DFT results

Task: estimate the transition-state theory on r2SCAN+rVV10 result for the etch step (*Ge)(*GeH)2GeCl + H2O(g) → (*Ge)(*GeH)GeCl(OH) + *GeH2 (H2O breaking the Ge-Ge chain bond) on Ge(110):H (1 H per top Ge) (cell area 1.36 nm²) (remark: this method missed its lab check on barriers).
Answer: log₁₀ of the barrier-crossing rate (s⁻¹ per free site) from the gas phase at 25 °C and 1 Torr -33.7, log₁₀ of the barrier-crossing rate (s⁻¹ per free site) from the gas phase at 250 °C and 1 Torr -18.2, log₁₀ of the barrier-crossing rate (s⁻¹ per free site) from the gas phase at 600 °C and 1 Torr -9.8, decadic logarithm of the barrier-crossing rate constant in s⁻¹ from the adsorbed state at 25 °C -28.6 and decadic logarithm of the barrier-crossing rate constant in s⁻¹ from the adsorbed state at 250 °C -11.9

Task: estimate the transition-state theory on rev-vdW-DF2//r2SCAN+rVV10 result for the reaction N2H4 → NHNH2* + H* (dissociative adsorption) on bare Pd(111) (1.05 nm² cell) (remark: r2SCAN+rVV10 missed its lab check on barriers; its electronic state is in doubt).
Answer: log10 r (r in s⁻¹ per free site), from the gas phase at 1 Torr and 300 °C 4.8, log10 r (r in s⁻¹ per free site), from the gas phase at 1 Torr and 400 °C 4.3, log k (base 10, s⁻¹) referenced to the adsorbed state, T = 100 °C 3.3, log k (base 10, s⁻¹) referenced to the adsorbed state, T = 200 °C 5.3, log k (base 10, s⁻¹) referenced to the adsorbed state, T = 300 °C 6.6 and log k (base 10, s⁻¹) referenced to the adsorbed state, T = 400 °C 7.6

Q: What does transition-state theory on RPBE//r2SCAN+rVV10 give for the reaction O-Ni(C5H5)* + H2O → O-Ni(OH)* + CpH (co-reactant's ligand exchange; following O-H* + NiCp2 → O-Ni(C5H5)* + CpH; the grafted Ni is bonded to one O of the surface) on SiO$_2$(101) surface (α-cristobalite) bearing 4.9 OH/nm² as single silanols (1.63 nm² supercell) (remark: r2SCAN+rVV10 missed its lab check on barriers; a higher saddle may lie on the way)?
A: The log10 r (r in s⁻¹ per free site), from the gas phase at 1 Torr and 100 °C is -14.7, the log10 r (r in s⁻¹ per free site), from the gas phase at 1 Torr and 200 °C is -11.3, the log10 r (r in s⁻¹ per free site), from the gas phase at 1 Torr and 300 °C is -9.0 and the log10 r (r in s⁻¹ per free site), from the gas phase at 1 Torr and 400 °C is -7.4.

Q: What does transition-state theory on HSE06-D3(BJ)//r2SCAN+rVV10 give for the reaction Sb(CH3)3(g) → Sb(CH3)2* + CH3* (dissociative adsorption; Sb(CH3)2 goes to the P atom and CH3 to the Ga atom) at two bonded surface atoms (bare Ga and bare P) on clean GaP(110) (1.25 nm² cell) (remark: r2SCAN+rVV10 missed its lab check on barriers; a higher saddle may lie on the way)?
A: The log10 of the barrier-crossing rate in s⁻¹ per vacant site from the gas phase at 400 °C and 1 Torr is -2.3, the log10 of the barrier-crossing rate in s⁻¹ per vacant site from the gas phase at 550 °C and 1 Torr is -1.7, the log10 of the barrier-crossing rate in s⁻¹ per vacant site from the gas phase at 700 °C and 1 Torr is -1.2, the decadic logarithm of the unimolecular rate constant (s⁻¹) for reaction of the adsorbed complex at 400 °C is -1.5, the decadic logarithm of the unimolecular rate constant (s⁻¹) for reaction of the adsorbed complex at 550 °C is 1.0 and the decadic logarithm of the unimolecular rate constant (s⁻¹) for reaction of the adsorbed complex at 700 °C is 2.7.

Q: What does transition-state theory on r2SCAN+rVV10 give for the reaction N2H4(g) + CH3* → N2H3* + CH4(g) (exchange with a surface group; the molecule's H atom bonds to the surface group's C atom, and the rest of the molecule stays on the surface) at a surface Ga atom on otherwise H-covered GaN(0001) (H on three top atoms in four, a neighbouring Ga bears H, 1.05 nm² cell) (remark: not checked against measurements)?
A: The log10 r (r in s⁻¹ per free site), from the gas phase at 1 Torr and 900 °C is 4.3, the log10 r (r in s⁻¹ per free site), from the gas phase at 1 Torr and 1100 °C is 3.8, the log k (base 10, s⁻¹) referenced to the adsorbed state, T = 700 °C is 6.1, the log k (base 10, s⁻¹) referenced to the adsorbed state, T = 900 °C is 7.3 and the log k (base 10, s⁻¹) referenced to the adsorbed state, T = 1100 °C is 8.1.

Q: What does transition-state theory on rev-vdW-DF2//r2SCAN+rVV10 give for the etch step (*N)3SiF + HF(g) → (*N)2SiF2 + *NH (HF breaking the Si-N back bond, with a neighbouring group of the surface as the proton's relay) on a-Si$_3$N$_4$ (NH$_2$ areal density = 4.3 nm⁻², NH areal density = 4.3 nm⁻²) (reacting Si: initial d(Si-F) = 1.60 Å, d(Si-N) = 1.73, 1.76, 1.78 Å, 1.78 Å bond broken, 1.16 nm² supercell) (remark: r2SCAN+rVV10 missed its lab check on barriers; a higher saddle may lie on the way; its edge-sharing tetrahedra may be unusually reactive; one patch of a glass that a learned potential made; one site of one small amorphous model; the surface is metastable, as it has a lower form)?
A: The log₁₀ of the barrier-crossing rate (s⁻¹ per free site) from the gas phase at 250 °C and 1 Torr is -4.0, the log₁₀ of the barrier-crossing rate (s⁻¹ per free site) from the gas phase at 600 °C and 1 Torr is -1.6, the decadic logarithm of the barrier-crossing rate constant in s⁻¹ from the adsorbed state at 25 °C is -11.8, the decadic logarithm of the barrier-crossing rate constant in s⁻¹ from the adsorbed state at 250 °C is -1.7 and the decadic logarithm of the barrier-crossing rate constant in s⁻¹ from the adsorbed state at 600 °C is 3.7.

Task: estimate the transition-state theory on rev-vdW-DF2//r2SCAN+rVV10 result for the reaction WF6 → WF5* + F* (dissociative adsorption) on unpassivated Au(111) surface (1.16 nm² supercell) (remark: r2SCAN+rVV10 missed its lab check on barriers).
Answer: log10 r (r in s⁻¹ per free site), from the gas phase at 1 Torr and 100 °C -26.2, log10 r (r in s⁻¹ per free site), from the gas phase at 1 Torr and 200 °C -20.2, log10 r (r in s⁻¹ per free site), from the gas phase at 1 Torr and 300 °C -16.3, log10 r (r in s⁻¹ per free site), from the gas phase at 1 Torr and 400 °C -13.6, log k (base 10, s⁻¹) referenced to the adsorbed state, T = 100 °C -18.1 and log k (base 10, s⁻¹) referenced to the adsorbed state, T = 200 °C -11.7

Q: What does transition-state theory on HSE06-D3(BJ)//r2SCAN+rVV10 with a ωB97M-V cluster correction give for the etch step (*Si)2SiF2 + Br2(g) → (*Si)SiBrF2 + *SiBr (Br2 breaking the Si-Si back bond; once the site has reacted with 1 F2) on fluorine-passivated Si(100)-2×1 surface with one fluorine atom on each dimer atom (cell area 1.18 nm²) (remark: r2SCAN+rVV10 missed its lab check on barriers; a lower path may exist)?
A: The log₁₀ of the barrier-crossing rate (s⁻¹ per free site) from the gas phase at 25 °C and 1 Torr is -16.4, the log₁₀ of the barrier-crossing rate (s⁻¹ per free site) from the gas phase at 250 °C and 1 Torr is -8.5, the log₁₀ of the barrier-crossing rate (s⁻¹ per free site) from the gas phase at 600 °C and 1 Torr is -4.2, the decadic logarithm of the barrier-crossing rate constant in s⁻¹ from the adsorbed state at 25 °C is -9.8, the decadic logarithm of the barrier-crossing rate constant in s⁻¹ from the adsorbed state at 250 °C is -0.5 and the decadic logarithm of the barrier-crossing rate constant in s⁻¹ from the adsorbed state at 600 °C is 4.6.

Q: What does transition-state theory on RPBE//r2SCAN+rVV10 give for the reaction NH2N(CH3)2(g) → NH2* + N(CH3)2* (dissociative adsorption; NH2 goes to the In rest atom and N(CH3)2 to the In adatom) at an adatom and the nearest rest atom (bare In and bare In) on clean (2×2)-reconstructed InN(0001) with indium adatoms (1.30 nm² supercell) (remark: r2SCAN+rVV10 missed its lab check on barriers; its electronic state is in doubt)?
A: The log10 r (r in s⁻¹ per free site), from the gas phase at 1 Torr and 400 °C is -1.4, the log10 r (r in s⁻¹ per free site), from the gas phase at 1 Torr and 550 °C is -1.0 and the log10 r (r in s⁻¹ per free site), from the gas phase at 1 Torr and 700 °C is -0.6.

Q: What does transition-state theory on ωB97M-V//r2SCAN+rVV10 give for the reaction C2H2(g) → C2H2* (addition to dangling bonds; one C atom bonds to the bare site) at a bare Si atom on otherwise H-covered 3C-SiC(001)-2×1 (Si-H at a neighbouring site, 1.52 nm² periodic surface cell) (remark: r2SCAN+rVV10 missed its lab check on barriers)?
A: The log10 r (r in s⁻¹ per free site), from the gas phase at 1 Torr and 1100 °C is 3.9, the log10 r (r in s⁻¹ per free site), from the gas phase at 1 Torr and 1350 °C is 4.0 and the log10 r (r in s⁻¹ per free site), from the gas phase at 1 Torr and 1600 °C is 4.1.

Q: What does transition-state theory on rev-vdW-DF2//r2SCAN+rVV10 give for the reaction O-Y(MeCp)2* + H2O → O-Y(MeCp)(OH)* + MeCpH (co-reactant's ligand exchange; following O-H* + Y(MeCp)3 → O-Y(MeCp)2* + MeCpH; the grafted Y is bonded to one O and one OH of the surface) on hydroxylated bixbyite Y2O3(111), with 3.1 bridging OH per nm² (1.94 nm² cell) (remark: r2SCAN+rVV10 missed its lab check on barriers; the barrier may be largely the molecule's release from another site; the products lie above the transition state)?
A: The log10 r (r in s⁻¹ per free site), from the gas phase at 1 Torr and 200 °C is 3.1, the log10 r (r in s⁻¹ per free site), from the gas phase at 1 Torr and 300 °C is 3.0, the log10 r (r in s⁻¹ per free site), from the gas phase at 1 Torr and 400 °C is 2.9, the log k (base 10, s⁻¹) referenced to the adsorbed state, T = 100 °C is 2.2, the log k (base 10, s⁻¹) referenced to the adsorbed state, T = 200 °C is 4.5 and the log k (base 10, s⁻¹) referenced to the adsorbed state, T = 300 °C is 6.0.

Q: What does transition-state theory on HSE06-D3(BJ)//r2SCAN+rVV10 give for the ligand transfer F* + SiF2Cl2 → Cl* + SiF3Cl, which hands Cl to a top Zn atom (originally bonded to 4 F and 1 O) on fluorinated wurtzite ZnO(10$\bar{1}$0) with 11.9 F/nm² (1.34 nm² supercell) (remark: r2SCAN+rVV10 missed its lab check on barriers; the surface is metastable, as it has a lower form)?
A: The log10 r (r in s⁻¹ per free site) from the gas phase at 1 Torr, 150 °C is 0.2, the log10 r (r in s⁻¹ per free site) from the gas phase at 1 Torr, 250 °C is 0.3, the log10 r (r in s⁻¹ per free site) from the gas phase at 1 Torr, 350 °C is 0.4, the common logarithm of the elementary-step rate constant in s⁻¹ at 150 °C, referenced to the adsorbed state is 6.6, the common logarithm of the elementary-step rate constant in s⁻¹ at 250 °C, referenced to the adsorbed state is 7.6 and the common logarithm of the elementary-step rate constant in s⁻¹ at 350 °C, referenced to the adsorbed state is 8.2.

Q: What does transition-state theory on rev-vdW-DF2//r2SCAN+rVV10 give for the reaction HCl(g) → Cl* + H* (dissociative adsorption) at the two atoms of one dimer (bare As and bare As) on clean AlAs(001)-c(4×4)β (the dimer is the middle one of its block, 1.28 nm² cell) (remark: r2SCAN+rVV10 missed its lab check on barriers)?
A: The log10 of the barrier-crossing rate in s⁻¹ per vacant site from the gas phase at 400 °C and 1 Torr is -1.4, the log10 of the barrier-crossing rate in s⁻¹ per vacant site from the gas phase at 550 °C and 1 Torr is -0.5 and the log10 of the barrier-crossing rate in s⁻¹ per vacant site from the gas phase at 700 °C and 1 Torr is 0.1.

Task: estimate the transition-state theory on HSE06-D3(BJ)//r2SCAN+rVV10 result for the ligand transfer F* + Al(CH3)3 → CH3* + AlF(CH3)2, which hands CH3 to a top La atom (originally bonded to 9 F; already with 2 CH3 in place of as many F) on LaF$_3$(0001) facet (1.33 nm² supercell) (remark: r2SCAN+rVV10 missed its lab check on barriers; a higher saddle may lie on the way; the barrier may be largely the molecule's release from another site; the products lie above the transition state).
Answer: log10 r (r in s⁻¹ per free site) from the gas phase at 1 Torr, 350 °C -3.1, common logarithm of the elementary-step rate constant in s⁻¹ at 150 °C, referenced to the adsorbed state -9.2, common logarithm of the elementary-step rate constant in s⁻¹ at 250 °C, referenced to the adsorbed state -5.1 and common logarithm of the elementary-step rate constant in s⁻¹ at 350 °C, referenced to the adsorbed state -2.4

Task: estimate the transition-state theory on rev-vdW-DF2//r2SCAN+rVV10 result for the etch step F2(g) → F (on a further Ge) + F (on a further Si), with the surface's Si-Ge and Ge-F parted, and Ge-F formed (the first reaction of F2 near the Si-Si back bond of (*Si)SiF3; once the site has reacted with 2 F2) on Si0.5Ge0.5(100)-(2×1), with one F on each dimer atom (near the site: one Si atom starts bonded to Si at 2.34, Si at 2.36, Si at 2.38, Ge at 2.40 Å, 1.22 nm² cell) (remark: r2SCAN+rVV10 missed its lab check on barriers; another bond may react more easily; one random arrangement of the alloy; the saddle may be that of another motion).
Answer: log10 r (r in s⁻¹ per free site) from the gas phase at 1 Torr, 25 °C 3.8, log10 r (r in s⁻¹ per free site) from the gas phase at 1 Torr, 250 °C 3.6, log10 r (r in s⁻¹ per free site) from the gas phase at 1 Torr, 600 °C 3.6 and common logarithm of the elementary-step rate constant in s⁻¹ at 25 °C, referenced to the adsorbed state 11.6

Q: What does transition-state theory on HSE06-D3(BJ)//r2SCAN+rVV10 give for the reaction Si2H6(g) + Cl* → SiH3* + SiH3Cl(g) (exchange with a surface group; the two bonds swap partners) at a surface Sn atom next to Ge on Cl-covered Ge(001)-2×1 (2.56 nm² cell) (remark: not checked against measurements)?
A: The log10 r (r in s⁻¹ per free site), from the gas phase at 1 Torr and 300 °C is -12.7, the log10 r (r in s⁻¹ per free site), from the gas phase at 1 Torr and 400 °C is -10.6, the log10 r (r in s⁻¹ per free site), from the gas phase at 1 Torr and 500 °C is -9.0, the log k (base 10, s⁻¹) referenced to the adsorbed state, T = 300 °C is -4.5, the log k (base 10, s⁻¹) referenced to the adsorbed state, T = 400 °C is -2.0 and the log k (base 10, s⁻¹) referenced to the adsorbed state, T = 500 °C is -0.1.

Q: What does transition-state theory on ωB97M-V//r2SCAN+rVV10 give for the reaction H2(g) + CH3* → H* + CH4(g) (exchange with a surface group; the molecule's H atom bonds to the surface group's C atom, and the rest of the molecule stays on the surface) at a surface In atom on otherwise clean InSb(110) surface (Sb-H at a neighbouring site, 1.80 nm² periodic surface cell) (remark: not checked against measurements)?
A: The log10 r (r in s⁻¹ per free site), from the gas phase at 1 Torr and 300 °C is -10.9, the log10 r (r in s⁻¹ per free site), from the gas phase at 1 Torr and 400 °C is -8.8 and the log10 r (r in s⁻¹ per free site), from the gas phase at 1 Torr and 500 °C is -7.3.

Task: estimate the transition-state theory on r2SCAN+rVV10 result for the etch step (*N)(*O)2Si(NH2) + HCl(g) → (*N)(*O)2SiCl + NH3(g) (HCl replacing NH2) on a-Si$_2$N$_2$O with coverages of 1.7 nm⁻² for NH$_2$, 3.4 nm⁻² for OH and 3.4 nm⁻² for NH (Si center, neighbors before reaction O (1.63 Å), O (1.64 Å), N (1.71 Å) and N (1.72 Å), scission of the 1.71 Å bond, 1.18 nm² cell) (remark: this method missed its lab check on barriers; a higher saddle may lie on the way; its edge-sharing tetrahedra may be unusually reactive; one patch of a glass that a learned potential made; one site of one small amorphous model; the saddle covers only a later part of the step; the surface is metastable, as it has a lower form).
Answer: log₁₀ of the barrier-crossing rate (s⁻¹ per free site) from the gas phase at 250 °C and 1 Torr 1.8 and log₁₀ of the barrier-crossing rate (s⁻¹ per free site) from the gas phase at 600 °C and 1 Torr 1.9